DFT results

crystal & space group & system & method & remark & substitutional energy [eV] \\
\hline
ordered MoSe$_{0.5}$Te$_{1.5}$ & #156 & point defect Cl$_{\mathrm{Te}}$ (site 3 of 3), 1 in 12 & DFT (LDA) & doubtful: it includes the strain energy of another functional's geometry & -0.7 \\
ZrTiS3Se & P3m1 & As substituting for S (site 2 of 3), 1 in 12 & DFT (r2SCAN) & doubtful: it includes the strain energy of another functional's geometry & 2.6 \\
ZrHfGe$_2$O$_8$ & #82 & point defect Al$_{\mathrm{Ge}}$ (site 2 of 2), 1 in 4 & DFT (PBE) & doubtful & -1.4 \\
ordered Ge$_{0.625}$Si$_{0.375}$ & #25 & point defect Ga$_{\mathrm{Ge}}$ (next to 4 Ge), 1 in 20 & PET-OMat-S (machine-learned potential) & - & 0.2 \\
ordered Ge$_{0.75}$Sn$_{0.25}$ & #156 & point defect Al$_{\mathrm{Ge}}$ (next to 1 Ge and 3 Sn), 1 in 27 & DFT (PBE) & - & 0.3 \\
BiSb$_3$SeTe$_5$ & #8 & point defect S$_{\mathrm{Se}}$, 1 in 4 & PBE+D3(BJ) & - & -0.1 \\
Cu$_2$Ni & #225 & point defect Mn$_{\mathrm{Ni}}$, 1 in 8 & DFT (LDA) & - & 0.9 \\
BiNbLi$_2$O$_6$ & #148 & point defect W$_{\mathrm{Nb}}$, 1 in 4 & MS2 & doubtful: it includes the strain energy of another functional's geometry & 0.9 \\